Calculated properties

Crystal; Case; Method; Remark; log10 of the forward rate constant in s⁻¹ at 200 °C; log10 of the forward rate constant in s⁻¹ at 300 °C; log10 of the forward rate constant in s⁻¹ at 400 °C
the reaction AlH(CH3)2* → Al(CH3)2* + H* on Al-terminated θ-CuAl2(001) precovered with 21.9 Cu per nm²; 1.46 nm² cell; harmonic transition-state theory on rev-vdW-DF2; "this method missed its lab check on clean surfaces' barriers; the surface itself rearranges; the layer rearranges into a lower form than its reference; it may split as it lands; the layer has a lower arrangement that the search missed; the barrier may be too high, as the path starts above the reactants' lowest state; counts from the reactant's rearranged layer; the layer is metastable"; 4.4; 6.1; 7.3